Na2BeGeO4 (space group I-4); r2SCANh; theoretical band gap: 5.65 eV
Ag3WO3F3 (space group R3); HSE06; theoretical band gap: 3.20 eV